{"formula": "TiY10B16O3", "sg": "P-3m1, #164", "xc": "r2SCAN", "energy relative to the most stable decomposition products [meV atom⁻¹]": 24, "crystal binding energy relative to isolated atoms [eV/atom]": 6.29, "total DOS at the Fermi energy [per eV per atom]": 0.30}
{"formula": "MoSn3As6", "sg": "P21", "xc": "r2SCAN+rVV10", "energy relative to the most stable decomposition products [meV atom⁻¹]": 70, "crystal binding energy relative to isolated atoms [eV/atom]": 3.55, "total DOS at the Fermi energy [per eV per atom]": 0.09}
{"formula": "ZnGaSi2P4", "sg": "C2", "xc": "r2SCAN+rVV10", "energy relative to the most stable decomposition products [meV atom⁻¹]": 26}
{"formula": "ScVMoO7", "sg": "P21/c", "xc": "r2SCAN+rVV10", "energy relative to the most stable decomposition products [meV atom⁻¹]": 30}
{"formula": "Mn2NiSi3", "sg": "P212121", "xc": "r2SCAN", "energy relative to the most stable decomposition products [meV atom⁻¹]": 29, "total DOS at the Fermi energy [per eV per atom]": 0.36}
{"formula": "Pd7Co2Te6", "sg": "C2, #5", "xc": "r2SCAN", "energy relative to the most stable decomposition products [meV atom⁻¹]": 71, "crystal binding energy relative to isolated atoms [eV/atom]": 3.71, "total DOS at the Fermi energy [per eV per atom]": 0.43}
{"formula": "IrSc2Ni3Ba6O18", "sg": "R-3m, #166", "xc": "r2SCAN+U", "energy relative to the most stable decomposition products [meV atom⁻¹]": -17}
{"formula": "Sc3LaSi3", "sg": "Cc, #9", "xc": "r2SCAN", "energy relative to the most stable decomposition products [meV atom⁻¹]": 50, "crystal binding energy relative to isolated atoms [eV/atom]": 5.07, "total DOS at the Fermi energy [per eV per atom]": 0.79}
{"formula": "AlGa3Sc2FeCu5O13", "sg": "P3m1, #156", "xc": "r2SCAN+U", "energy relative to the most stable decomposition products [meV atom⁻¹]": 67}
{"formula": "Os3Mn6Nb", "sg": "R32, #155", "xc": "r2SCAN", "energy relative to the most stable decomposition products [meV atom⁻¹]": 53, "total DOS at the Fermi energy [per eV per atom]": 0.61}
{"formula": "Ni2MgCuO4", "sg": "I4/mcm, #140", "xc": "r2SCAN+U", "energy relative to the most stable decomposition products [meV atom⁻¹]": 35}
{"formula": "AgHg3Si2OF13", "sg": "R3m", "xc": "r2SCAN", "remark": "with spin-orbit coupling", "energy relative to the most stable decomposition products [meV atom⁻¹]": 91}
{"formula": "Zn5Hg3Rh2Y2", "sg": "Pm, #6", "xc": "r2SCAN", "energy relative to the most stable decomposition products [meV atom⁻¹]": 49, "total DOS at the Fermi energy [per eV per atom]": 0.04}
{"formula": "CaCSbF", "sg": "Pm", "xc": "r2SCAN", "energy relative to the most stable decomposition products [meV atom⁻¹]": 67, "crystal binding energy relative to isolated atoms [eV/atom]": 5.08, "total DOS at the Fermi energy [per eV per atom]": 0.08}
{"formula": "NaCl-type ThSb", "xc": "r2SCAN+rVV10", "energy relative to the most stable decomposition products [meV atom⁻¹]": -46}
{"formula": "NaFe4In2SbO12", "sg": "Pmma", "xc": "r2SCAN+U", "energy relative to the most stable decomposition products [meV atom⁻¹]": 42}
{"formula": "Ga2Mn3Si4", "sg": "Cmcm, #63", "xc": "r2SCAN", "energy relative to the most stable decomposition products [meV atom⁻¹]": 46}
{"formula": "Cs2Sn2Se3", "sg": "P213", "xc": "rev-vdW-DF2", "remark": "with spin-orbit coupling", "energy relative to the most stable decomposition products [meV atom⁻¹]": 41}
{"formula": "HfLa2O5", "sg": "C2/c, #15", "xc": "r2SCAN", "energy relative to the most stable decomposition products [meV atom⁻¹]": 30}
{"formula": "CrV3O8", "sg": "P-1", "xc": "r2SCAN+U", "energy relative to the most stable decomposition products [meV atom⁻¹]": 5}
{"formula": "Ni2CuO4", "sg": "C2/c, #15", "xc": "r2SCAN+U", "energy relative to the most stable decomposition products [meV atom⁻¹]": 54}
{"formula": "V3O5", "sg": "P21/c, #14", "xc": "r2SCAN+U", "energy relative to the most stable decomposition products [meV atom⁻¹]": 8}
{"formula": "ZnHgAs4", "sg": "C2, #5", "xc": "r2SCAN+rVV10", "energy relative to the most stable decomposition products [meV atom⁻¹]": 48}
{"formula": "Ga5NiSr2Si", "sg": "Cmcm, #63", "xc": "r2SCAN", "energy relative to the most stable decomposition products [meV atom⁻¹]": 68, "total DOS at the Fermi energy [per eV per atom]": 0.37}
{"formula": "Nb4C3N", "sg": "R-3m, #166", "xc": "r2SCAN", "energy relative to the most stable decomposition products [meV atom⁻¹]": 21, "total DOS at the Fermi energy [per eV per atom]": 0.27}
{"formula": "GeSiN2S", "sg": "C2", "xc": "r2SCAN+rVV10", "energy relative to the most stable decomposition products [meV atom⁻¹]": 68, "crystal binding energy relative to isolated atoms [eV/atom]": 5.04}
{"formula": "SnCa2S4", "sg": "I-4, #82", "xc": "r2SCAN+rVV10", "energy relative to the most stable decomposition products [meV atom⁻¹]": 272}
{"formula": "BiMoO4", "sg": "Cmcm", "xc": "r2SCAN+rVV10", "energy relative to the most stable decomposition products [meV atom⁻¹]": 14, "total DOS at the Fermi energy [per eV per atom]": 0.19}
{"formula": "Fe21Ti9O40", "sg": "P1", "xc": "r2SCAN+U", "energy relative to the most stable decomposition products [meV atom⁻¹]": 15}
{"formula": "ZrSc2CoO6", "sg": "Ibca, #73", "xc": "r2SCAN+U", "energy relative to the most stable decomposition products [meV atom⁻¹]": 27}
{"formula": "NaAlC2O6", "sg": "R-3, #148", "xc": "r2SCAN", "energy relative to the most stable decomposition products [meV atom⁻¹]": -76}
{"formula": "NbRh2NaO6", "sg": "P63/m, #176", "xc": "r2SCAN", "energy relative to the most stable decomposition products [meV atom⁻¹]": 40, "crystal binding energy relative to isolated atoms [eV/atom]": 5.32}